GaYO$_3$ (P6$_3$/mmc) / r²SCAN / m$_h$ (∥ ab): 1.6 m_e / effective hole mass along the crystallographic c axis: 1.2 m_e
Ru$_3$LiO$_8$ (P2$_1$/c) / r²SCAN / m$_h$* (∥ b): 1.4 m_e / hole band mass in a direction inclined at 10° to [001]: 2.5 m_e / hole effective mass at 10° from the a* axis: 3.4 m_e
Chevrel-phase Mo$_6$ThS$_8$ / r²SCAN / m$_h$ (∥ ab): 3.1 m_e / effective hole mass along the crystallographic c axis: 0.92 m_e
C$_{13}$H$_{11}$ClF$_3$NO$_2$ (P-1) / r²SCAN+rVV10 / hole mass 6° off the a-axis: 5.3 m_e / effective mass of holes at an angle of 13° to [011]: 14 m_e / effective mass of holes at an angle of 8° to [01−1]: 37 m_e
Ge$_2$P$_2$Se$_6$ (Pc) / r²SCAN+rVV10 / m$_h$* (∥ b): 1.2 m_e / hole mass 10° off the a-axis: 1.6 m_e / m$_h$* (10° from c*): 4.7 m_e
Pb2As3O6Br (P21/m) / r²SCAN / effective mass of holes at an angle of 8° to [10−1]: 2.2 m_e / m$_h$* (∥ b): 4.4 m_e / effective mass of holes at an angle of 7° to [101]: 5.1 m_e
lanthanum orthotantalate (C2/c) / r²SCAN / hole effective mass perpendicular to the ab plane: 1.3 m_e / effective mass of holes in the a direction: 3.4 m_e / m$_h$* (∥ b): 5.3 m_e
ZnHgP$_2$O$_7$ (C2) / r²SCAN / effective mass of holes at an angle of 16° to [101]: 0.87 m_e / m$_h$* (∥ b): 1.3 m_e / effective mass of holes at an angle of 6° to [10−1]: 13 m_e
inverse spinel nickel gallium oxide (P4$_1$22) / r²SCAN+U / m$_h$ (∥ ab): 9.0 m_e / effective hole mass along the crystallographic c axis: 2.4 m_e
VTl$_2$CsSe$_4$ (I-42m) / r²SCAN+rVV10 / m$_h$ (∥ ab): 0.91 m_e / effective hole mass along the crystallographic c axis: 1.5 m_e
CdSbO$_2$I (P2$_1$/m) / r²SCAN / effective mass of holes at an angle of 6° to [10−1]: 0.48 m_e / m$_h$* (∥ b): 0.94 m_e / effective hole mass m$_h$ parallel to [101]: 2.6 m_e
HfNF (P2$_1$/c) / r²SCAN / effective hole mass along the crystallographic c axis: 0.47 m_e / m$_h$* (∥ b): 0.75 m_e